{"compound": "monoclinic (P21/c) HfO2 with La on 12.5% of the cation sites and compensating vacancies on 3.12% of the O sites, with the dopants filling adjacent cation planes in turn, normal to the polar phase's c axis", "system": "stress-free, Hf28La4O62 cell", "method": "LDA", "tr(ε^S)/3 (static, relative)": 19.5, "lowest eigenvalue of the clamped static dielectric tensor": 16.6, "intermediate principal value of the clamped static dielectric tensor": 20.2, "largest principal static ε_r at constant strain": 21.6}
{"compound": "SiHCl3* dissociation to SiHCl2* + Cl* on the (112) face of Si-terminated tetragonal MoSi2 carrying 2.4 (CH3)3CN per nm²", "system": "1.65 nm² cell", "method": "harmonic transition-state theory on RPBE//rev-vdW-DF2", "remark": "the barrier may be too low, as DFT didn't follow the whole path; the reactant is unbound in this method, so this means little", "200 °C forward rate constant, log10(k/s⁻¹)": -14.5, "300 °C forward rate constant, log10(k/s⁻¹)": -9.9, "400 °C forward rate constant, log10(k/s⁻¹)": -6.7}
{"compound": "wurtzite Al0.67Sc0.33N (0001) film on a Pt(111) bottom contact and under a Pd(111) top contact, electrodes shorted", "system": "8 cation planes thick, ordered alloy with zigzag chains of the rarer cation, fcc Pt and fcc Pd strained to fit the film, abrupt single-domain model, polarized away from the top interface", "method": "RPBE on r2SCAN+rVV10 geometries", "remark": "the same calculation in HSE06 missed its lab check", "Φ_n (P pointing away from the interface) [eV]": 1.83, "electron barrier height for polarization directed toward the interface [eV]": 1.91, "hole SBH at the interface on the tail side of the polarization vector [eV]": 1.13, "hole Schottky barrier height with polarization pointing toward the interface [eV]": 1.04}
{"compound": "fluorinated wurtzite ZnO(10-10), with 11.9 F per nm²", "system": "surface Zn atom (bonded to O and 2 F, and to 2 F of the adsorbate; 2.7 Å below the adsorbate-free surface's top heavy atom) beside reacted F2 (split into 2 × F (on Zn)), coverage 0.75 per nm²", "method": "r2SCAN ΔSCF on r2SCAN+rVV10 geometries", "remark": "its lab check passed, but had no case like this; the surface is metastable, as it has a lower form; other products may be lower", "Zn 2p3/2 BE shift from the substrate signal [eV]": 1.09, "Zn 2p3/2 initial-state shift vs. the substrate line [eV]": 0.29, "core-hole screening contribution to the Zn 2p3/2 BE shift relative to the substrate signal [eV]": 0.80}
{"compound": "hydroxylated monoclinic HfO2(-111), with 2.3 terminal OH and 2.3 bridging OH per nm²", "system": "band of the symmetric Hf-O stretch of OH bonded to two Hf (2 modes per cell) at the reacting site before the step O-H* + O-Hf(OH)3* → (O)2Hf(OH)2* + H2O (earlier: HfCl4 binds at O-H and loses Cl as HCl, then H2O replaces the grafted group's Cl with OH, releasing HCl (three times)), 1.3 nm² cell", "method": "PBEsol", "remark": "not checked against measurements; less sure, as it couples to atoms that were held", "IR intensity per cell with the field normal to the surface [km/mol]": 1.9}
{"compound": "polar orthorhombic (Pca21) Hf0.5Zr0.5O2", "system": "clamped to the polar phase's (101) plane at +3% biaxial strain, in its own lowest orientation, one quasi-random Hf16Zr16O64 cell", "method": "r²SCAN", "remark": "not checked against measurements", "relative energy with respect to the ferroelectric Pca2_1 film [meV per formula unit]": 0.0}
{"compound": "SiGe (F-43m) with Cd on 6.25% of the Ge sites (1.5×10²¹ cm⁻³)", "system": "ordered alloy, periodic array of neutral dopants, at the undoped r2SCAN lattice, no spin-orbit coupling", "method": "TASK on r2SCAN geometries", "remark": "not checked against measurements", "undoped-host L-valley offset E_L − E_c [eV]": 0.541}
{"compound": "adsorbate-free NiAl(110)", "system": "ordered monolayer of the carboxylic acid C5H10O2 (R-COOH → RCOO* + ½ H2, R = butyl), 3.46 molecules per nm², 2 per cell", "method": "BEEF-vdW on rev-vdW-DF2 geometries", "remark": "this kind of calculation missed its lab check; such changes were mostly too negative", "Φ_coated − Φ_uncoated [eV]": -1.47}
{"compound": "amorphous In-Zn oxide (In:Zn = 5:1)", "system": "In atom (neighbours O at 2.06, 2.13, 2.27 and 2.30 Å; H at 1.82 Å; nearest metal Zn at 3.29 Å; 1.82 Å from the defect) at an O vacancy holding one H (charge -1; as H on metal; the missing O was bonded to 4 In; nearest metals In at 2.0 Å, In at 2.2 Å, In at 2.3 Å, In at 2.4 Å and Zn at 3.3 Å)", "method": "r²SCAN", "remark": "not checked against measurements; a learned potential made the glass; it may ionize in a larger cell; metals trap two of the electrons, and in HSE06 such forms are almost never as stable as charge +1; without the cell's charged background, about 0.2 eV higher per unit of positive charge; with the core hole its sign may differ", "In 1s binding energy shift in the initial-state approximation, relative to the In mean in the pristine film [eV]": 0.44, "In 1s binding energy shift in the initial-state approximation, relative to the same atom without the defect [eV]": 0.09}
{"compound": "P replacing Cu at the coincident-site interface formed by Al-terminated θ-CuAl2(001) and Ta-terminated WC-type TaN(0001)", "system": "one solute atom per 1.08 nm², matched at 3:15 surface cells, rotated by 15°, TaN strained by 0.1% and -3.7%", "method": "r²SCAN", "remark": "this method missed its lab check; an idealized interface, with no sites tried inside the TaN; the fracture surfaces are metastable; a lower, rearranged form isn't counted; may depend strongly on the coverage; the host has moments that may be an artifact; the conductor would break within itself first", "Rice-Wang embrittlement energy per solute atom, signed negative for embrittlers and positive for cohesion enhancers, solute ending up on the CuAl2 fracture surface [eV]": -0.90, "ΔW_sep/A, solute on the CuAl2 fracture surface [J/m²]": -0.13}
{"compound": "single Ru adatom at a close-packed step of Ag(100)", "method": "transition-state theory on RPBE with r2SCAN+rVV10's prefactor", "remark": "the same calculation in r2SCAN+rVV10 missed its lab check on barriers; the adatom is metastable, as it's lower once it enters or rearranges the surface; the prefactor is assumed, and may be tenfold off", "per-path rate constant for interlayer exchange down the step at 25 °C [s⁻¹]": 1.2e+09, "per-path rate constant for interlayer exchange down the step at 100 °C [s⁻¹]": 6e+09, "per-path rate constant for interlayer exchange down the step at 250 °C [s⁻¹]": 3.8e+10, "per-path rate constant for interlayer exchange down the step at 400 °C [s⁻¹]": 1.1e+11}
{"compound": "wurtzite gallium nitride", "space_group": "P6_3mc", "system": "(Ca_Ga + Mn_Ga) complex, net spin 4 μB at charge -1 and 5 μB at charge -2", "method": "HSE06", "remark": "the pair isn't bound at some charges", "trap level E_t − E_v (-1/-2) [eV]": 2.44, "trap depth E_c − E_t (-1/-2) [eV]": 0.77}